Calculated properties

Sn(Se₀.₉₂₄O₀.₀₇₆)₂ (space group P3̄m1), substitutionally disordered alloy by r²SCAN+rVV10 => formation enthalpy -0.51 eV per atom
InAlS₂ (space group C2/m) by r²SCAN+rVV10 => formation enthalpy -0.93 eV per atom
TiSbSe₄ (space group C2/m) by r²SCAN+rVV10 => formation enthalpy -0.73 eV per atom
Ca₀.₄Sr₀.₆Ni₄O₈ (space group R3̄m), substitutionally disordered alloy by r²SCAN+U => formation enthalpy -1.26 eV per atom
BaMo0.7Zr0.3(PO4)2 (space group P-1), random alloy by r²SCAN+U => formation enthalpy -2.84 eV per atom
SrHf₀.₇₅Zr₀.₂₅O₃ (space group I4/mcm), substitutionally disordered alloy by r2SCAN meta-GGA (remark: The cell didn't keep the structure that is given, since the atoms of one kind of site moved 0.34 Å together, so its values are those of a distorted form) => formation enthalpy -3.63 eV per atom
ZnGe₀.₁₀₇Si₀.₈₉₃As₂ (space group I4̄2d), substitutionally disordered alloy by r2SCAN meta-GGA => formation enthalpy -0.27 eV per atom
HoPd₂Ge₂ (space group I4/mmm) by r2SCAN meta-GGA => formation enthalpy -0.82 eV per atom
silver indium sulfide (AgInS₂) (space group Pna2₁) by r2SCAN meta-GGA => formation enthalpy -0.57 eV per atom
clinopyroxene CaZnGe2O6 (space group C2/c) by r2SCAN meta-GGA => formation enthalpy -2.15 eV per atom
V₀.₄₇₆Ti₀.₅₂₄Te₂ (space group P3̄m1), substitutionally disordered alloy by r²SCAN+rVV10 => formation enthalpy -0.65 eV per atom
Ge₂SeS (space group P2₁/m) by r²SCAN+rVV10 => formation enthalpy -0.24 eV per atom